Calculated properties

DFT-LDA gives Hg3S2Te (P3m1) a formation energy of -0.21 eV/atom.

SevenNet-0 (machine-learned potential) predicts that α-quartz SiO2 (P3221) has a formation energy of -2.84 eV/atom. As measured, it has a formation enthalpy of -910.9 kJ/mol (low quartz (α-quartz), 298 K).

GGA-PBE predicts that TaHfC2 (P6_3mc) has a formation energy of -0.32 eV/atom.

DFT-LDA gives TaW2N3 (P-6m2) a formation energy of -0.86 eV/atom.

PET-OMAD-S (machine-learned potential) gives HgZnTe2 (P3m1) a formation energy of -0.25 eV/atom.

rSCAN predicts that Li5HfP3 (C2/c) (remark: doubtful: it includes the strain energy of another functional's geometry) has a formation energy of -0.92 eV/atom.

AM05 predicts that ZnSn5O6 (P4mm) (remark: doubtful: it includes the strain energy of another functional's geometry) has a formation energy of -1.21 eV/atom.

GGA-PBEsol predicts that Pb2TaSnO6 (Fm-3m) has a formation energy of -1.79 eV/atom.

PET-OMat-S (machine-learned potential) gives In4GaSb5 (R3m) a formation energy of -0.11 eV/atom.

DFT-LDA predicts that Fe3CoPd3Ni5 (Pmm2) (remark: doubtful: it includes the strain energy of another functional's geometry) has a formation energy of 0.04 eV/atom.

GGA-PBE predicts that InAuSb2 (P-4m2) has a formation energy of 0.04 eV/atom.

SCAN predicts that GaAlP2 (P3m1) has a formation energy of -0.60 eV/atom.

GGA-PBE predicts that a 2D slab of BiSbS3 has a formation energy of -0.27 eV/atom.

GGA-PBE predicts that In4GaN5 (R-3m) has a formation energy of 0.30 eV/atom.

PET-OMat-S (machine-learned potential) predicts that Ta3Zr2CrN6 (P3m1) has a formation energy of -1.00 eV/atom.

PBE+D3(BJ) gives W2SSe3 (P-3m1) (ordered, space group P-3m1, 5% unlike pairs) a formation energy of -0.66 eV/atom.

revPBE+D3(BJ) gives Hg4SSeTe2 (Pm) a formation energy of -0.07 eV/atom.

vdW-DF-cx gives Pb5S3Te2 (R-3m) a formation energy of -0.59 eV/atom.

r²SCAN gives Co2NiSi6 (Cmcm) (remark: doubtful: it includes the strain energy of another functional's geometry) a formation energy of -0.42 eV/atom.

PW91 gives K6CdTe4 (P6_3mc) (remark: doubtful: it includes the strain energy of another functional's geometry) a formation energy of -0.99 eV/atom.

GGA-PBE predicts that CaB2PtO6 (R-3) has a formation energy of -2.06 eV/atom.

GGA-PBE predicts that Cd5Pb3Te8 (Cm) has a formation energy of -0.37 eV/atom.

r²SCAN gives PbZr3C2Ge2 (Cmm2) a formation energy of 0.04 eV/atom.

r²SCAN predicts that Sc2YAlO6 (P-6m2) has a formation energy of -3.54 eV/atom.